{"formula": "Ta3CuGe2C", "sg": "Fd-3m", "xc": "r²SCAN", "shear modulus [GPa]": 94, "Young's modulus [GPa]": 243}